When an In atom (bonded to 5 O; 3.35 Å from the defect) at an O vacancy holding two H (charge 0; as two H on metals; the missing O was bonded to 4 In; nearest metals In at 2.0 Å, In at 2.1 Å, In at 2.9 Å, In at 3.2 Å and In at 3.6 Å) in amorphous-phase In2O3 is calculated with r2SCAN (remark: not checked against measurements; a learned potential made the glass; the structure isn't a minimum in HSE06; with the core hole its sign may differ), the initial-state In 1s binding energy relative to the average for indium in the defect-free film is 0.30 eV and the initial-state In 1s core-level binding energy shift relative to the same atom in the defect-free structure is -0.11 eV.
We ran r2SCAN on an In atom (bonded to 5 O; to 6 O without the defect; 3.04 Å from the defect) at interstitial H (charge -1; as a hydroxyl; nearest metals Zn at 2.5 Å, Zn at 2.5 Å, In at 2.6 Å, In at 2.9 Å and In at 3.0 Å) in amorphous mixed oxide of indium, gallium and zinc in the atomic proportions 4:2:3 (remark: not checked against measurements; a learned potential made the glass; it may ionize in a larger cell; metals trap two of the electrons, and in HSE06 such forms are almost never as stable as charge +1; without the cell's charged background, about 0.2 eV higher per unit of positive charge; with the core hole its sign may differ) and found that its initial-state In 1s binding energy relative to the average for indium in the defect-free film is 0.01 eV and its initial-state In 1s core-level binding energy shift relative to the same atom in the defect-free structure is 0.51 eV.
When an In atom (bonded to 5 O; to 6 O without the defect; 2.47 Å from the defect) at an O vacancy (charge +2; the missing O was bonded to 2 In and 1 Ga; nearest metals In at 2.5 Å, Ga at 3.0 Å, In at 3.0 Å, Zn at 3.1 Å and In at 3.3 Å) in amorphous InGaZnO4 of low density (5.53 g/cm³) is calculated with r2SCAN (remark: not checked against measurements; a learned potential made the glass; without the cell's charged background, about 0.2 eV higher per unit of positive charge; with the core hole its sign may differ), the initial-state In 1s binding energy relative to the average for indium in the defect-free film is 0.23 eV and the initial-state In 1s core-level binding energy shift relative to the same atom in the defect-free structure is 0.21 eV.
We ran r2SCAN on an In atom (with a share of the trapped electrons; neighbours O at 2.09, 2.25, 2.35, 2.40, 2.42 and 2.46 Å; nearest metal In at 2.90 Å; 6.41 Å from the defect) at interstitial H (charge -1; as a hydroxyl; nearest metals Ga at 2.3 Å, In at 2.6 Å, Ga at 2.7 Å, In at 3.0 Å and Ga at 3.5 Å) in amorphous ternary oxide containing indium and gallium in a mole ratio of 2 to 1 (remark: not checked against measurements; a learned potential made the glass; it may ionize in a larger cell; metals trap two of the electrons, and in HSE06 such forms are almost never as stable as charge +1; includes a lasting rearrangement of the glass; without the cell's charged background, about 0.2 eV higher per unit of positive charge; with the core hole its sign may differ) and found that its initial-state In 1s binding energy relative to the average for indium in the defect-free film is 0.17 eV and its initial-state In 1s core-level binding energy shift relative to the same atom in the defect-free structure is 0.19 eV.
We ran r2SCAN on an In atom (neighbours O at 2.07, 2.09, 2.12, 2.15, 2.33 and 2.39 Å; nearest metal In at 3.33 Å; 2.85 Å from the defect) at interstitial H (charge +1; as a hydroxyl; nearest metals In at 2.6 Å, In at 2.8 Å, In at 2.8 Å, In at 3.0 Å and Ga at 3.1 Å) in amorphous In-Ga-Zn oxide (In:Ga:Zn = 2:1:1) (remark: not checked against measurements; a learned potential made the glass; without the cell's charged background, about 0.2 eV higher per unit of positive charge; with the core hole its sign may differ) and found that its initial-state In 1s binding energy relative to the average for indium in the defect-free film is -0.13 eV and its initial-state In 1s core-level binding energy shift relative to the same atom in the defect-free structure is 0.36 eV.
We ran r2SCAN on an In atom (neighbours O at 2.08, 2.13, 2.16 and 2.20 Å; H at 1.85 Å; nearest metal Zn at 2.81 Å; 1.85 Å from the defect) at interstitial H (charge -1; as H on metal; nearest metals In at 1.9 Å, Zn at 1.9 Å, Zn at 3.0 Å, In at 3.1 Å and In at 3.3 Å) in amorphous In-Ga-Zn oxide (In:Ga:Zn = 5:1:6) (remark: not checked against measurements; a learned potential made the glass; usually not the lowest form at this charge; without the cell's charged background, about 0.2 eV higher per unit of positive charge; with the core hole its sign may differ) and found that its initial-state In 1s binding energy relative to the average for indium in the defect-free film is -0.06 eV and its initial-state In 1s core-level binding energy shift relative to the same atom in the defect-free structure is -0.19 eV.
We ran r2SCAN on an In atom (neighbours O at 2.11, 2.18, 2.18, 2.27 and 2.38 Å; H at 1.76 Å; nearest metal Zn at 2.98 Å; 1.76 Å from the defect) at interstitial H (charge -1; as H on metal; nearest metals In at 1.8 Å, Ga at 2.0 Å, Ga at 2.6 Å, Zn at 2.8 Å and In at 3.4 Å) in amorphous In-Ga-Zn oxide (In:Ga:Zn = 5:1:3) (remark: not checked against measurements; a learned potential made the glass; usually not the lowest form at this charge; without the cell's charged background, about 0.2 eV higher per unit of positive charge; with the core hole its sign may differ) and found that its initial-state In 1s binding energy relative to the average for indium in the defect-free film is -0.15 eV and its initial-state In 1s core-level binding energy shift relative to the same atom in the defect-free structure is -0.08 eV.
We ran r2SCAN on an In atom (bonded to 6 O; 3.06 Å from the defect) at interstitial H (charge +1; as a hydroxyl; nearest metals In at 2.6 Å, In at 2.6 Å, In at 2.7 Å, Ga at 2.8 Å and Ga at 2.9 Å) in amorphous mixed oxide of indium, gallium and zinc in the atomic proportions 3:1:2 (remark: not checked against measurements; a learned potential made the glass; without the cell's charged background, about 0.2 eV higher per unit of positive charge; with the core hole its sign may differ) and found that its initial-state In 1s binding energy relative to the average for indium in the defect-free film is 0.14 eV and its initial-state In 1s core-level binding energy shift relative to the same atom in the defect-free structure is 0.12 eV.
We ran r2SCAN on an In atom (bonded to 5 O; 3.74 Å from the defect) at an O vacancy (charge +2; the missing O was bonded to 1 In, 1 Ga and 1 Zn; nearest metals Zn at 2.3 Å, Ga at 2.7 Å, In at 3.0 Å, In at 3.1 Å and Ga at 3.4 Å) in amorphous mixed oxide of indium, gallium and zinc in the atomic proportions 2:1:2 (remark: not checked against measurements; a learned potential made the glass; without the cell's charged background, about 0.2 eV higher per unit of positive charge; with the core hole its sign may differ) and found that its initial-state In 1s binding energy relative to the average for indium in the defect-free film is -0.58 eV and its initial-state In 1s core-level binding energy shift relative to the same atom in the defect-free structure is -0.05 eV.
When an In atom (bonded to 6 O; 2.76 Å from the defect) at interstitial H (charge -1; as H on metal; nearest metals Zn at 1.6 Å, In at 1.9 Å, Zn at 2.4 Å, Zn at 2.7 Å and In at 2.8 Å) in amorphous ternary oxide containing indium and zinc in a mole ratio of 1 to 1 is calculated with r2SCAN (remark: not checked against measurements; a learned potential made the glass; usually not the lowest form at this charge; without the cell's charged background, about 0.2 eV higher per unit of positive charge; with the core hole its sign may differ), the initial-state In 1s binding energy relative to the average for indium in the defect-free film is -0.23 eV and the initial-state In 1s core-level binding energy shift relative to the same atom in the defect-free structure is 0.04 eV.
When an In atom (bonded to 6 O; 3.19 Å from the defect) at interstitial H (charge -1; as H on metal; nearest metals Ga at 1.6 Å, Ga at 2.9 Å, Ga at 3.1 Å, In at 3.2 Å and In at 3.2 Å) in amorphous mixed oxide of indium, gallium and zinc in the atomic proportions 1:4:1 is calculated with r2SCAN (remark: not checked against measurements; a learned potential made the glass; usually not the lowest form at this charge; includes a lasting rearrangement of the glass; without the cell's charged background, about 0.2 eV higher per unit of positive charge; with the core hole its sign may differ), the initial-state In 1s binding energy relative to the average for indium in the defect-free film is -0.73 eV and the initial-state In 1s core-level binding energy shift relative to the same atom in the defect-free structure is -0.42 eV.
We ran r2SCAN on an In atom (neighbours O at 2.04, 2.05, 2.20, 2.24 and 2.34 Å; nearest metal In at 3.21 Å; 2.52 Å from the defect) at an O vacancy (charge +2; the missing O was bonded to 2 In and 2 Zn; nearest metals Zn at 2.5 Å, Zn at 2.5 Å, In at 2.5 Å, In at 3.0 Å and Zn at 3.1 Å) in amorphous In-Ga-Zn oxide (In:Ga:Zn = 2:1:3) (remark: not checked against measurements; a learned potential made the glass; without the cell's charged background, about 0.2 eV higher per unit of positive charge; with the core hole its sign may differ) and found that its initial-state In 1s binding energy relative to the average for indium in the defect-free film is 0.59 eV and its initial-state In 1s core-level binding energy shift relative to the same atom in the defect-free structure is 0.68 eV.
We ran r2SCAN on an In atom (bonded to 5 O; 3.75 Å from the defect) at an O vacancy holding one H (charge -1; as H on metal; the missing O was bonded to 3 In and 1 Ga; nearest metals In at 2.0 Å, Ga at 2.1 Å, In at 2.5 Å, In at 3.3 Å and In at 3.6 Å) in amorphous In-Ga oxide (In:Ga = 3:1) (remark: not checked against measurements; a learned potential made the glass; it may ionize in a larger cell; metals trap two of the electrons, and in HSE06 such forms are almost never as stable as charge +1; includes a lasting rearrangement of the glass; without the cell's charged background, about 0.2 eV higher per unit of positive charge; with the core hole its sign may differ) and found that its initial-state In 1s binding energy relative to the average for indium in the defect-free film is -0.41 eV and its initial-state In 1s core-level binding energy shift relative to the same atom in the defect-free structure is -0.33 eV.
We ran r2SCAN on an In atom (bonded to 5 O; 3.45 Å from the defect) at an O vacancy holding two H (charge 0; as two H on metals; the missing O was bonded to 1 In and 3 Ga; nearest metals Ga at 2.1 Å, Ga at 2.1 Å, In at 2.3 Å, Ga at 2.8 Å and In at 3.5 Å) in amorphous ternary oxide containing indium and gallium in a mole ratio of 1 to 5 (remark: not checked against measurements; a learned potential made the glass; with the core hole its sign may differ) and found that its initial-state In 1s binding energy relative to the average for indium in the defect-free film is -0.32 eV and its initial-state In 1s core-level binding energy shift relative to the same atom in the defect-free structure is -0.05 eV.
When an In atom (bonded to 4 O; 3.40 Å from the defect) at an O vacancy holding two H (charge 0; as two H on metals; the missing O was bonded to 4 In and 1 Zn; nearest metals Zn at 1.7 Å, In at 2.4 Å, In at 2.6 Å, In at 2.7 Å and In at 2.7 Å) in amorphous ternary oxide containing indium and zinc in a mole ratio of 5 to 1 is calculated with r2SCAN (remark: not checked against measurements; a learned potential made the glass; with the core hole its sign may differ), the initial-state In 1s binding energy relative to the average for indium in the defect-free film is 0.25 eV and the initial-state In 1s core-level binding energy shift relative to the same atom in the defect-free structure is 0.09 eV.
We ran r2SCAN on an In atom (bonded to 4 O; to 5 O without the defect; 2.62 Å from the defect) at an O vacancy holding two H (charge +2; as one H on metal and a hydroxyl; the missing O was bonded to 2 In and 1 Zn; nearest metals In at 1.9 Å, Zn at 2.3 Å, In at 2.6 Å, Ga at 2.9 Å and Ga at 3.3 Å) in amorphous mixed oxide of indium, gallium and zinc in the atomic proportions 3:2:1 (remark: not checked against measurements; a learned potential made the glass; without the cell's charged background, about 0.2 eV higher per unit of positive charge; with the core hole its sign may differ) and found that its initial-state In 1s binding energy relative to the average for indium in the defect-free film is 0.21 eV and its initial-state In 1s core-level binding energy shift relative to the same atom in the defect-free structure is 0.60 eV.
When an In atom (bonded to 5 O; 3.96 Å from the defect) at an O vacancy (charge 0; the missing O was bonded to 1 In, 2 Ga and 1 Zn; nearest metals Ga at 1.6 Å, In at 1.7 Å, Ga at 2.5 Å, Zn at 2.6 Å and In at 3.8 Å) in amorphous In-Ga-Zn oxide (In:Ga:Zn = 1:2:1) is calculated with r2SCAN (remark: not checked against measurements; a learned potential made the glass; with the core hole its sign may differ), the initial-state In 1s binding energy relative to the average for indium in the defect-free film is -0.01 eV and the initial-state In 1s core-level binding energy shift relative to the same atom in the defect-free structure is -0.04 eV.
When an In atom (bonded to 5 O; 3.41 Å from the defect) at interstitial H (charge -1; as H on metal; nearest metals In at 1.9 Å, In at 2.2 Å, In at 2.5 Å, In at 3.4 Å and In at 3.6 Å) in amorphous In-Ga-Zn oxide (In:Ga:Zn = 10:1:1) is calculated with r2SCAN (remark: not checked against measurements; a learned potential made the glass; usually not the lowest form at this charge; includes a lasting rearrangement of the glass; without the cell's charged background, about 0.2 eV higher per unit of positive charge; with the core hole its sign may differ), the initial-state In 1s binding energy relative to the average for indium in the defect-free film is -0.12 eV and the initial-state In 1s core-level binding energy shift relative to the same atom in the defect-free structure is -0.01 eV.
We ran r2SCAN on an In atom (bonded to 6 O; 3.92 Å from the defect) at interstitial H (charge +1; as a hydroxyl; nearest metals Zn at 2.2 Å, Zn at 2.3 Å, In at 2.7 Å, In at 2.7 Å and In at 2.8 Å) in amorphous mixed oxide of indium, gallium and zinc in the atomic proportions 4:1:1 (remark: not checked against measurements; a learned potential made the glass; includes a lasting rearrangement of the glass; without the cell's charged background, about 0.2 eV higher per unit of positive charge; with the core hole its sign may differ) and found that its initial-state In 1s binding energy relative to the average for indium in the defect-free film is 0.11 eV and its initial-state In 1s core-level binding energy shift relative to the same atom in the defect-free structure is -0.17 eV.
We ran r2SCAN on an In atom (bonded to 6 O; 3.16 Å from the defect) at an O vacancy holding one H (charge +1; as H on metal; the missing O was bonded to 2 In and 1 Ga; nearest metals Ga at 1.6 Å, In at 2.2 Å, In at 2.6 Å, In at 3.2 Å and In at 3.6 Å) in amorphous mixed oxide of indium, gallium and zinc in the atomic proportions 3:1:1 (remark: not checked against measurements; a learned potential made the glass; without the cell's charged background, about 0.2 eV higher per unit of positive charge; with the core hole its sign may differ) and found that its initial-state In 1s binding energy relative to the average for indium in the defect-free film is 0.49 eV and its initial-state In 1s core-level binding energy shift relative to the same atom in the defect-free structure is 0.57 eV.